We ran HSE06-D3(BJ)//r²SCAN+rVV10 on the ligand transfer F* + SiCl2(CH3)2 → Cl* + SiFCl(CH3)2, which hands Cl to a top Hf atom (originally bonded to 6 F) on amorphous HfOF₂ (A = 1.39 nm² per surface cell) (remark: not checked against measurements; one site of one small amorphous model) and found that its energy of adsorption before the reaction step (negative if bound) is -0.92 eV, its overall reaction energy, separated reactants to separated products is -0.21 eV, its ΔE from separated reactants to adsorbed products, prior to desorption is -0.75 eV and its product desorption energy is 0.54 eV.
We ran RPBE//r²SCAN+rVV10 on the reaction AlCl3 → AlCl2* + Cl* (dissociative adsorption) on bare p(2×2) reconstruction of Ge(100), dimers buckled (lateral cell area of 1.28 nm²) (remark: not checked against measurements) and found that its energy of adsorption before reaction, with negative values for bound states is -0.85 eV, its reaction energy from separated reactants to product is -0.30 eV and its E(product, best site found) − E(separated reactants) is -0.42 eV.
We ran RPBE//r²SCAN+rVV10 on the etch step *Si + *NH2 + HBr(g) → *Si-Br + NH3(g) (HBr turning NH2 into NH3; once the site has reacted with 2 HBr) on pristine (0001) facet of β-phase Si₃N₄ (1.50 nm² slab model) (remark: not checked against measurements; the surface is metastable, as it has a lower form) and found that its energy change on adsorption of the intact reactant (negative if bound) is -0.22 eV and its reaction energy before product desorption (relative to isolated reactants) is -1.46 eV.
When the etch step H(g) → H (on the site's neighbour Si), with none of the surface's bonds parted (the first reaction of H• near the Si-Si back bond of (*Si)2SiCl2; once the site has reacted with 1 Cl2) on dimerized Si₀.₅Ge₀.₅(100)-(2×1) with all dimer atoms singly capped by chlorine (near the site: one Si that starts bonded to Si at 2.33, Si at 2.35, Si at 2.35 and Ge at 2.41 Å, 1.22 nm² cell) is calculated with HSE06-D3(BJ)//r²SCAN+rVV10 with a CCSD(T) cluster correction (remark: not checked against measurements; includes the strain of a crowded layer; one random arrangement of the alloy), the energy change on adsorption of the intact reactant (negative if bound) is -0.02 eV.
When the ligand transfer O* + NbCl5 → O-NbCl4* + Cl*, which hands Cl to a top Y atom (originally bonded to 5 O) on bare bixbyite Y2O3(111) (1.94 nm² cell) is calculated with r²SCAN+rVV10 (remark: not checked against measurements), the energy of adsorption before the reaction step (negative if bound) is -4.10 eV.
We ran HSE06-D3(BJ)//r²SCAN+rVV10 on the reaction Ta-O-H* + SiH3(NiPr2) → Ta-O-SiH3* + HNiPr2 (next cycle's ligand exchange; following O-H* + TaCl5 → O-TaCl4* + HCl and then O-TaCl4* + H2O → O-TaCl3(OH)* + HCl and then O-TaCl3(OH)* + H2O → O-TaCl2(OH)2* + HCl and then O-TaCl2(OH)2* + H2O → O-TaCl(OH)3* + HCl and then O-TaCl(OH)3* + H2O → O-Ta(OH)4* + HCl; the grafted Ta is bonded to one O and one OH of the surface) on α-cristobalite SiO₂(101) with a single-silanol density of 4.9 nm⁻² (lateral cell size 1.63 nm²) (remark: not checked against measurements) and found that its energy change on reactant adsorption (adsorbed minus separated) is -0.98 eV, its overall reaction energy ΔE (isolated reactants → isolated products) is -0.89 eV, its reaction energy ΔE_r before product desorption, referenced to the separated reactants is -1.45 eV and its desorption energy of the gas-phase product is 0.56 eV.
When the reaction O-Ti(NMe2)3* + O3 → O-Ti(NMe2)2(NMeCH2-OOOH)* (oxidant's insertion; following O-H* + Ti(NMe2)4 → O-Ti(NMe2)3* + HNMe2; the grafted Ti is bonded to one O of the surface) on hydroxylated anatase TiO₂(001) with 4.7×10¹⁴ cm⁻² terminal OH groups (lateral cell area of 1.28 nm²) is calculated with rev-vdW-DF2//r²SCAN+rVV10 (remark: not checked against measurements; an electron probably moves on adsorption; the starting surface has a lower form; the surface has already gained unpaired spins), the energy of adsorption before reaction, with negative values for bound states is -0.76 eV.
When the reaction O-AlMeCl* + H2O → O-AlCl(OH)* + CH4 (co-reactant's ligand exchange; following O-H* + AlMe2Cl → O-AlMeCl* + CH4; the grafted Al is bonded to one O and one OH of the surface) on hydroxylated monoclinic HfO₂(1̄11) surface with terminal and bridging OH densities of 2.3 and 2.3 nm⁻², respectively (lateral cell area of 1.31 nm²) is calculated with RPBE//r²SCAN+rVV10 (remark: not checked against measurements), the energy of adsorption before reaction, with negative values for bound states is -0.72 eV, the reaction energy ΔE, separated reactants → separated products is -1.33 eV, the reaction energy at the most stable site found, from separated reactants to separated products is -1.72 eV, the energy of the adsorbed products relative to the separated reactants, before desorption is -1.13 eV and the desorption energy of the gaseous product is -0.20 eV.